At the HSE06 on r2SCAN geometries level, an extra Mo atom in amorphous silicon oxycarbide with 9% C and no H (mean over cells' lowest sites) (remark: not checked against measurements; the glass is a bond-switching model) shows a (3+/2+) thermodynamic transition level above the valence band edge of 0.36 eV, a (2+/+) thermodynamic transition level above the valence band edge of 2.23 eV and a (+/0) thermodynamic transition level above the valence band edge of 2.78 eV.
At the DD-RSH-CAM level, Ba<sub>Si</sub> in 4H-silicon carbide (2a site, CN = 4 (C), d<sub>avg</sub> = 1.88 Å) shows a (2+/+) thermodynamic transition level above the valence band edge of 0.70 eV, a (2+/+) thermodynamic transition level below the conduction band edge of 2.64 eV, a (+/0) thermodynamic transition level above the valence band edge of 1.25 eV, a (+/0) thermodynamic transition level below the conduction band edge of 2.09 eV, a (0/−) thermodynamic transition level above the valence band edge of 1.62 eV and a (0/−) thermodynamic transition level below the conduction band edge of 1.72 eV.
At the DD-r2SCAN level, P<sub>N</sub> in wurtzite aluminum nitride (P6<sub>3</sub>mc) (ground-state configuration in each charge state) (remark: not checked against measurements) shows a (2+/+) thermodynamic transition level above the valence band edge of 0.95 eV, a d(E<sub>T</sub> − E<sub>V</sub>)/dp, +2/+1 level of 3 meV/GPa and a linear pressure coefficient of E<sub>CBM</sub> − ε(+2/+1) of 41 meV/GPa.
At the dielectric-dependent range-separated hybrid r2SCAN level, Pd on Se's site in free-standing monolayer 2H-WSe2 (remark: such values missed their lab check) shows a (0/−) thermodynamic transition level above the valence band edge of 2.25 eV, a (0/−) thermodynamic transition level below the conduction band edge of 0.33 eV and a defect level ε(0/-1) with respect to the vacuum level of -3.52 eV.
At the r2SCAN meta-GGA level, O at an interstitial site in amorphous In-Ga-Zn oxide (In:Ga:Zn = 2:1:2 at. ratio) (at a site where it rests at charge 0 as a peroxide ion, with O bonded to Zn at 2.10 Å, In at 2.20 Å, In at 2.21 Å, and O bonded to In at 2.28 Å, In at 2.41 Å, In at 2.51 Å) (remark: a learned potential made the glass; not checked against measurements, and a related check on crystals missed; one site in one model) shows a (0/2−) thermodynamic transition level above the valence band edge of 0.53 eV.
According to dielectric-dependent range-separated hybrid r2SCAN, substitutional defect Sn_Mo in an unsupported 2H-MoSe<sub>2</sub> sheet one monolayer thick (remark: such values missed their lab check) has a (−/2−) thermodynamic transition level above the valence band edge of 2.11 eV, a (−/2−) thermodynamic transition level below the conduction band edge of 0.32 eV and a defect level ε(-1/-2) with respect to the vacuum level of -3.87 eV.
According to G0W0@r2SCAN + r2SCAN relaxation energies, Pb on Zr's site in monoclinic ZrO2 (P21/c) (remark: spin-orbit coupling matters here, and is left out; the host's gap may be too narrow; the carriers probably lie mostly on the host's atoms; not converged with the cell's size; not checked against measurements) has a (0/2−) thermodynamic transition level above the valence band edge of 2.98 eV.
According to r2SCAN+rVV10 on r2SCAN geometries, an extra Ru atom in OSG (SiCOH) with a methyl group on every Si (averaged over the lowest-energy site in each cell) (remark: not checked against measurements; the glass is a bond-switching model) has a (2+/+) thermodynamic transition level above the valence band edge of 0.83 eV, a (+/0) thermodynamic transition level above the valence band edge of 2.16 eV and a (0/−) thermodynamic transition level above the valence band edge of 4.62 eV.
According to HISS, Ru<sub>i</sub> in sapphire (alumina) (N↑ − N↓ equivalent to 0 μB at q = +2 and 1 μB at q = +1) (remark: this method missed its lab check) has a (2+/+) thermodynamic transition level above the valence band edge of 6.07 eV and a (2+/+) thermodynamic transition level below the conduction band edge of 3.37 eV.
According to HSE06 hybrid DFT, silver on the boron site in freestanding monolayer h-BN (remark: such values missed their lab check) has a (+/0) thermodynamic transition level above the valence band edge of -0.35 eV, a defect level ε(+1/0) with respect to the vacuum level of -6.92 eV, a (0/−) thermodynamic transition level above the valence band edge of 3.22 eV, a defect level ε(0/-1) with respect to the vacuum level of -3.35 eV, a (−/2−) thermodynamic transition level above the valence band edge of 5.69 eV and a defect level ε(-1/-2) with respect to the vacuum level of -0.87 eV.
At the HSE06 hybrid DFT level, substitutional defect Ni_Te in an unsupported 2H-MoTe<sub>2</sub> sheet one monolayer thick (remark: such values missed their lab check) shows a (+/0) thermodynamic transition level above the valence band edge of 0.26 eV, a (+/0) thermodynamic transition level below the conduction band edge of 1.31 eV, a defect level ε(+1/0) with respect to the vacuum level of -4.96 eV, a (0/−) thermodynamic transition level above the valence band edge of 1.07 eV, a (0/−) thermodynamic transition level below the conduction band edge of 0.50 eV and a defect level ε(0/-1) with respect to the vacuum level of -4.15 eV.
According to DD-r2SCAN, Re on Hf's site in monoclinic HfO2 (P21/c) (net spin 0 μB at charge +3 and 1 μB at charge +2) has a (3+/2+) thermodynamic transition level above the valence band edge of 1.50 eV and a (3+/2+) thermodynamic transition level below the conduction band edge of 5.08 eV.
According to DD-RSH-CAM, Li<sub>i</sub> in rutile titanium dioxide (remark: a lower state may be missing; this method missed its lab check) has a (+/0) thermodynamic transition level above the valence band edge of 3.45 eV and a (+/0) thermodynamic transition level below the conduction band edge of 0.64 eV.
At the DD-r2SCAN level, Cr<sub>Ga</sub> in hexagonal gallium nitride (ground-state configuration in each charge state) (remark: not checked against measurements) shows a (+/0) thermodynamic transition level above the valence band edge of 2.19 eV, a d(E<sub>T</sub> − E<sub>V</sub>)/dp, +1/0 level of 12 meV/GPa and a linear pressure coefficient of E<sub>CBM</sub> − ε(+1/0) of 25 meV/GPa.
According to r2SCAN+rVV10, substitutional defect Co_Mo in an unsupported 2H-MoS<sub>2</sub> sheet one monolayer thick (remark: such values missed their lab check) has a (2+/+) thermodynamic transition level above the valence band edge of -0.61 eV, a (2+/+) thermodynamic transition level below the conduction band edge of 2.37 eV, a defect level ε(+2/+1) with respect to the vacuum level of -6.77 eV, a (+/0) thermodynamic transition level above the valence band edge of 0.26 eV, a (+/0) thermodynamic transition level below the conduction band edge of 1.51 eV and a defect level ε(+1/0) with respect to the vacuum level of -5.90 eV.
According to rev-vdW-DF2, substitutional defect S_W in an unsupported 2H-WS<sub>2</sub> sheet one monolayer thick (remark: such values missed their lab check) has a (+/0) thermodynamic transition level above the valence band edge of -0.06 eV, a (+/0) thermodynamic transition level below the conduction band edge of 1.92 eV, a defect level ε(+1/0) with respect to the vacuum level of -5.99 eV, a (0/−) thermodynamic transition level above the valence band edge of 1.41 eV, a (0/−) thermodynamic transition level below the conduction band edge of 0.46 eV and a defect level ε(0/-1) with respect to the vacuum level of -4.52 eV.
At the HSE06 hybrid DFT level, Zn<sub>i</sub> in β-silicon nitride (remark: a lower state may be missing; the host's gap may be too narrow; this method missed its lab check) shows a (2+/+) thermodynamic transition level above the valence band edge of 2.49 eV, a (2+/+) thermodynamic transition level below the conduction band edge of 3.28 eV, a (+/0) thermodynamic transition level above the valence band edge of 3.03 eV, a (+/0) thermodynamic transition level below the conduction band edge of 2.74 eV, a (0/2−) thermodynamic transition level above the valence band edge of 5.14 eV and a (0/2−) thermodynamic transition level below the conduction band edge of 0.62 eV.
At the r2SCAN with HSE06 band edges + a polaron self-interaction correction level, Ca on Al's site in InAl7N8 (Cm) (an ordered alloy, on the 2a site with 4 N neighbours at a mean 1.91 Å) (remark: the host's gap may be too narrow; this method missed its lab check) shows a (0/−) thermodynamic transition level above the valence band edge of 1.18 eV and a (0/−) thermodynamic transition level below the conduction band edge of 3.35 eV.
At the r2SCAN+rVV10 level, Sn_S in free-standing monolayer 1T-SnS<sub>2</sub> (remark: the same atoms are lower as another defect; such values missed their lab check) shows a (2+/+) thermodynamic transition level above the valence band edge of 0.38 eV, a (2+/+) thermodynamic transition level below the conduction band edge of 1.58 eV, a defect level ε(+2/+1) with respect to the vacuum level of -6.74 eV, a (+/0) thermodynamic transition level above the valence band edge of 1.04 eV, a (+/0) thermodynamic transition level below the conduction band edge of 0.92 eV and a defect level ε(+1/0) with respect to the vacuum level of -6.08 eV.
At the DD-RSH-CAM level, Na on Ga's site in alpha-Ga2O3 (R-3c) (remark: a charge may not be stable; the carriers may be the host's own; the host's gap may be too wide) shows a (2+/+) thermodynamic transition level above the valence band edge of 1.65 eV, a (2+/+) thermodynamic transition level below the conduction band edge of 4.24 eV, a (+/0) thermodynamic transition level above the valence band edge of 1.80 eV and a (+/0) thermodynamic transition level below the conduction band edge of 4.10 eV.
According to G0W0@r2SCAN + r2SCAN relaxation energies, As<sub>N</sub> in monoclinic YAl<sub>3</sub>N<sub>4</sub> (Cm) (atomically ordered alloy, substitution at the 2a Wyckoff site, 4 neighbouring Al atoms, average site–Al distance 2.02 Å) (remark: a lower state may be missing; an unsure finite-size correction; a charge may not be stable; the host's gap may be too narrow; not converged with the cell's size; not checked against measurements) has a (3+/2+) thermodynamic transition level above the valence band edge of 0.39 eV.
According to DD-RSH-CAM, Ni on Si's site in zinc-blende GeSi (F-43m) (remark: less sure for a partly filled d or f shell; this method missed its lab check) has a (0/−) thermodynamic transition level above the valence band edge of 0.38 eV and a (0/−) thermodynamic transition level below the conduction band edge of 0.62 eV.
At the DD-PBE0 on r2SCAN geometries level, an extra Tl atom in amorphous InGaZnO4 (mean over cells' lowest sites) (remark: not checked against measurements; a learned potential made the glass; charge or spin leaves the guest in some cells; an electronic state is unsure; a charge between them is left out, as it didn't stay on the guest) shows a (3+/+) thermodynamic transition level above the valence band edge of 1.95 eV.
At the DD-r2SCAN level, the C<sub>i</sub>-Ga<sub>Si</sub> complex in diamond cubic silicon (ground-state configuration in each charge state) shows a (0/−) thermodynamic transition level above the valence band edge of 0.76 eV, a d(E<sub>T</sub> − E<sub>V</sub>)/dp, 0/-1 level of -6 meV/GPa and a linear pressure coefficient of E<sub>CBM</sub> − ε(0/-1) of -11 meV/GPa.